First-principles data

1. NbPt2 in Immm, -0.8% biaxial strain in the (001) plane: HSE06 lowest optical phonon at the zone centre (negative if imaginary) 111.4 cm⁻¹
2. Ag2TeBr6 in R-3, in the unit cell of Ag2TeCl6: LDA lowest optical phonon at the zone centre (negative if imaginary) 35.29 cm⁻¹
3. InAl3Se4 in Pm-3m, +1.6% uniaxial deformation along [110]: PBEsol lowest optical phonon at the zone centre (negative if imaginary) 54.63 cm⁻¹
4. BaNaSF in P4/nmm, +1.2% uniaxial deformation along [001]: r2SCAN lowest optical phonon at the zone centre (negative if imaginary) 70.32 cm⁻¹, mean electronic relative permittivity 3.440, long-wavelength refractive index (mean over directions) 1.855, birefringence (extraordinary less ordinary index) -0.065
5. ZrGaAl2 in I4/mmm: LDA lowest optical phonon at the zone centre (negative if imaginary) 63.18 cm⁻¹
6. antiperovskite AlGd3C, under biaxial strain of -3.6% in the (001) plane: r2SCAN lowest optical phonon at the zone centre (negative if imaginary) -180.6 cm⁻¹
7. GdB6 in Pm-3m: r2SCAN lowest optical phonon at the zone centre (negative if imaginary) 130.9 cm⁻¹
8. Al3GaN4 in C2/m, under biaxial strain of -1% in the (001) plane: PBEsol lowest optical phonon at the zone centre (negative if imaginary) 204.2 cm⁻¹, mean lattice thermal conductivity at 300 K 27.42 W/(m K), mean lattice thermal conductivity at 300 K with a single isotope of each element 27.62 W/(m K)
9. SiSn in P63mc, (0001) in-plane biaxial strain of +2%, no out-of-plane cell relaxation: GFN1-xTB (tight binding) lowest optical phonon at the zone centre (negative if imaginary) 23.38 cm⁻¹
10. TlCs2Cl5 in I4mm: PET-OMAD-S (machine-learned potential) lowest optical phonon at the zone centre (negative if imaginary) 19.87 cm⁻¹
11. D03 triiron silicide, -0.8% uniaxial deformation along [001]: PET-OMat-S (machine-learned potential) lowest optical phonon at the zone centre (negative if imaginary) 250.6 cm⁻¹
12. Al2In2NP3 in Amm2, under biaxial strain of -4.5% in the (001) plane: vdW-DF2 lowest optical phonon at the zone centre (negative if imaginary) 50.67 cm⁻¹
13. TlKRb2I4 in P2/m: PBEsol lowest optical phonon at the zone centre (negative if imaginary) 20.96 cm⁻¹
14. AlGaInYN4 in Pm: PBEsol lowest optical phonon at the zone centre (negative if imaginary) 101.4 cm⁻¹, mean electronic relative permittivity 6.759, long-wavelength refractive index (mean over directions) 2.600
15. Zr3AlC in Pm-3m, on the lattice of Ti3AlC: PET-OMat-S (machine-learned potential) lowest optical phonon at the zone centre (negative if imaginary) 224.0 cm⁻¹
16. Y2Ga in I4/mmm: PBEsol lowest optical phonon at the zone centre (negative if imaginary) 100.6 cm⁻¹
17. RuPSe in P21/c: PET-OMat-S (machine-learned potential) lowest optical phonon at the zone centre (negative if imaginary) 126.8 cm⁻¹
18. LaTlTe2 in R3m: r2SCAN lowest optical phonon at the zone centre (negative if imaginary) 39.21 cm⁻¹, mean lattice thermal conductivity at 300 K 0.592 W/(m K), lattice thermal conductivity across the c axis at 300 K 0.692 W/(m K), lattice thermal conductivity along the c axis at 300 K 0.393 W/(m K), mean lattice thermal conductivity at 300 K with a single isotope of each element 0.593 W/(m K)
19. PtAgCsF6 in P312: r2SCAN lowest optical phonon at the zone centre (negative if imaginary) 18.29 cm⁻¹, mean electronic relative permittivity 2.272, long-wavelength refractive index (mean over directions) 1.507, birefringence (extraordinary less ordinary index) -0.102
20. Ba2ZrGeO6 in P4/mmm: PBEsol lowest optical phonon at the zone centre (negative if imaginary) -143.1 cm⁻¹, mean electronic relative permittivity 5.085, long-wavelength refractive index (mean over directions) 2.255, birefringence (extraordinary less ordinary index) -0.028
21. CuYS2 in P2/m: PBEsol lowest optical phonon at the zone centre (negative if imaginary) 91.59 cm⁻¹
22. SnAlPt in F-43m: PET-OMAD-S (machine-learned potential) lowest optical phonon at the zone centre (negative if imaginary) 162.8 cm⁻¹
23. BaNa2S2 in P-3m1: PET-MAD-S 1.6 (machine-learned potential) lowest optical phonon at the zone centre (negative if imaginary) 106.2 cm⁻¹, mean lattice thermal conductivity at 300 K 3.785 W/(m K), lattice thermal conductivity across the c axis at 300 K 4.144 W/(m K), lattice thermal conductivity along the c axis at 300 K 3.067 W/(m K), mean lattice thermal conductivity at 300 K with a single isotope of each element 3.796 W/(m K)
24. Ga3AuCa2 in Cm, -2.4% uniaxial deformation along [001]: MACE-MPA-0 (machine-learned potential) lowest optical phonon at the zone centre (negative if imaginary) 59.49 cm⁻¹
25. Si5C3Ge2 in I-4m2: r2SCAN lowest optical phonon at the zone centre (negative if imaginary) 87.16 cm⁻¹
26. MgCaSeS in Amm2, -2.4% uniaxial deformation along [010]: MACE-MPA-0 (machine-learned potential) lowest optical phonon at the zone centre (negative if imaginary) -136.9 cm⁻¹
27. Zr2Mo3Ir in R-3m: HSE06 lowest optical phonon at the zone centre (negative if imaginary) 116.1 cm⁻¹
28. SiGe7 in P-4m2, at 8 GPa: Tersoff (force field) lowest optical phonon at the zone centre (negative if imaginary) 102.8 cm⁻¹
29. MnFeLaSi2 in I-4m2: HSE06 (remark: doubtful) lowest optical phonon at the zone centre (negative if imaginary) 144.6 cm⁻¹
30. CdPb4STe4 in R-3m, under 2 GPa: r2SCAN lowest optical phonon at the zone centre (negative if imaginary) 32.86 cm⁻¹
31. ScYN2 in P4mm: PET-OMat-S (machine-learned potential) lowest optical phonon at the zone centre (negative if imaginary) 34.79 cm⁻¹
32. VAl3O4Cl4 in Fmm2: HSE06+D3(BJ) lowest optical phonon at the zone centre (negative if imaginary) 114.8 cm⁻¹